When MgVRhIr [P4mm] is calculated with DFT (r2SCAN), the wavelength of the dip in R(λ) is 450 nm and the reflectivity at the dip is 54 %.

When LaMgPt [#62] is calculated with DFT (r2SCAN), the wavelength of the dip in R(λ) is 400 nm and the reflectivity at the dip is 37 %.

We ran DFT (r2SCAN) on C$_2$HfTi$_3$ [#164] and found that its wavelength of the dip in R(λ) is 560 nm and its reflectivity at the dip is 35 %.

When AgB$_3$Ir$_4$ [#47] is calculated with DFT (r2SCAN), the wavelength of the dip in R(λ) is 530 nm and the reflectivity at the dip is 43 %.

We ran DFT (r2SCAN) on MgNiPdZn [#216] and found that its wavelength of the dip in R(λ) is 610 nm and its reflectivity at the dip is 56 %.

We ran DFT (r2SCAN) on CaCu$_4$Y [#71] and found that its wavelength of the dip in R(λ) is 520 nm and its reflectivity at the dip is 51 %.

We ran DFT (r2SCAN) on SrCu4Bi [F-43m] and found that its wavelength of the dip in R(λ) is 600 nm and its reflectivity at the dip is 49 %.

We ran DFT (r2SCAN) on Hf$_2$TiZn [#123] and found that its wavelength of the dip in R(λ) is 720 nm and its reflectivity at the dip is 46 %.

When Nb [Im-3m] is calculated with DFT (r2SCAN), the wavelength of the dip in R(λ) is 550 nm and the reflectivity at the dip is 54 %.

When GeNbS3 [Pnma] is calculated with r2SCAN+rVV10, the wavelength of the dip in R(λ) is 420 nm and the reflectivity at the dip is 19 %.

When Sr2PdAgAl4 [Amm2] is calculated with DFT (r2SCAN), the wavelength of the dip in R(λ) is 550 nm and the reflectivity at the dip is 43 %.

When In$_2$MgSn$_6$ [#12] is calculated with DFT (r2SCAN), the wavelength of the dip in R(λ) is 670 nm and the reflectivity at the dip is 46 %.

When LaMgGe2 [Pnma] is calculated with DFT (r2SCAN), the wavelength of the dip in R(λ) is 570 nm and the reflectivity at the dip is 45 %.

When B$_{24}$CLi$_2$ [#118] is calculated with DFT (r2SCAN), the wavelength of the dip in R(λ) is 490 nm and the reflectivity at the dip is 15 %.

When N$_3$Ti$_4$Zn [#194] is calculated with DFT (r2SCAN), the wavelength of the dip in R(λ) is 740 nm and the reflectivity at the dip is 56 %.

We ran DFT (r2SCAN) on Ba$_2$Si$_7$Sr$_3$ [#189] and found that its wavelength of the dip in R(λ) is 650 nm and its reflectivity at the dip is 34 %.

When ytterbium [#229] is calculated with DFT (r2SCAN), the wavelength of the dip in R(λ) is 700 nm and the reflectivity at the dip is 59 %.

We ran DFT (r2SCAN) on Ru$_4$YZr$_3$ [#166] and found that its wavelength of the dip in R(λ) is 500 nm and its reflectivity at the dip is 46 %.

When YNiAs [P-6m2] is calculated with DFT (r2SCAN), the wavelength of the dip in R(λ) is 450 nm and the reflectivity at the dip is 25 %.

We ran DFT (r2SCAN) on Au$_3$Ba$_2$PdZn$_4$ [#115] and found that its wavelength of the dip in R(λ) is 580 nm and its reflectivity at the dip is 59 %.

When Al$_3$Ge$_2$IrSc$_3$ [#189] is calculated with DFT (r2SCAN), the wavelength of the dip in R(λ) is 500 nm and the reflectivity at the dip is 46 %.

We ran DFT (r2SCAN) on Sc4NiIr2Zn [R-3m] and found that its wavelength of the dip in R(λ) is 450 nm and its reflectivity at the dip is 32 %.

When InLa$_2$Ru [#63] is calculated with DFT (r2SCAN), the wavelength of the dip in R(λ) is 390 nm and the reflectivity at the dip is 48 %.

When Y4NiTeSe2 [P2/m] is calculated with r2SCAN+rVV10, the wavelength of the dip in R(λ) is 500 nm and the reflectivity at the dip is 26 %.